First-principles data

- MgSiSb₂ in I4̄2d: r²SCAN ΔH_f -0.1 eV per atom
- LaRhSe in F4̄3m: r2SCAN+rVV10 ΔH_f -1.3 eV per atom
- Ti₄CCl₄ in P3̄m1: optB86b-vdW ΔH_f -1.5 eV per atom
- PbGe₄S₅ in P3m1: vdW-DF3-opt2 ΔH_f -0.3 eV per atom
- ZnPdCl5 in I-4: GGA-PBE ΔH_f -0.7 eV per atom
- NiMnO₂ in R3̄m: r2SCAN+U ΔH_f -1.6 eV per atom
- AgSrO₂ in P4/mmm: r2SCAN+rVV10 ΔH_f -1.7 eV per atom
- K₂CuTaSe₄ in Fddd: r2SCAN+rVV10 ΔH_f -1.1 eV per atom
- BeB₂S₄ in P4₂/m: r²SCAN ΔH_f -0.6 eV per atom
- Sr(N₃)₂ in I4/mcm: r²SCAN ΔH_f -0.2 eV per atom; vs experimental value: Sr(N3)2 (Fddd): formation enthalpy = 8.8 kJ/mol (298 K)
- BeC₂N₃ in C2/m: r2SCAN+rVV10 ΔH_f 0.2 eV per atom
- LaRuBH in P4/nmm: r²SCAN ΔH_f -0.6 eV per atom
- Tb3Pd4In in Im-3m: r²SCAN ΔH_f -0.8 eV per atom
- CaHg₂Ge₂ in I4/mmm: r²SCAN ΔH_f -0.2 eV per atom
- CuBe₂GaS₄ in I4̄: HSE ΔH_f -0.9 eV per atom
- LiCuSb in F4̄3m: GGA-PBEsol ΔH_f -0.3 eV per atom
- PbPtSe in P3₁21: GGA-PBEsol ΔH_f -0.3 eV per atom
- YbGa₆ in P4/nbm: r²SCAN ΔH_f -0.3 eV per atom
- LiBeSb in F4̄3m: HSE ΔH_f -0.4 eV per atom
- Ga3PTe3 in Pc: r2SCAN+rVV10 ΔH_f -0.4 eV per atom
- La₂Cu₂I in P6̄m2: r2SCAN+rVV10 ΔH_f -0.7 eV per atom
- BaMg2PbSn in P4/nmm: r2SCAN+rVV10 ΔH_f -0.6 eV per atom
- TaFe2 in I4/mmm: r²SCAN ΔH_f 0.0 eV per atom; vs experimental value: TaFe2 (P63/mmc): formation enthalpy = -57.8 kJ/mol
- GaSeBr₄Cl₃ in R3m: r2SCAN+D4 ΔH_f -0.6 eV per atom
- RbMgPS4 in I222: r2SCAN+rVV10 ΔH_f -1.1 eV per atom
- LaAgPb in F4̄3m: r²SCAN ΔH_f -0.6 eV per atom
- LiSrAs in Pnma: optB86b-vdW ΔH_f -1.1 eV per atom
- La3TlN in Pm-3m: r²SCAN ΔH_f -1.0 eV per atom
- TiIr₃B in Pm3̄m: r²SCAN ΔH_f -0.4 eV per atom
- ZrPtP in Pnma: GGA-PBEsol ΔH_f -1.2 eV per atom
- SrPtI₆ in C2/c: r2SCAN+rVV10 ΔH_f -0.8 eV per atom
- AuBSe2 in Ibam: r2SCAN+rVV10 ΔH_f -0.1 eV per atom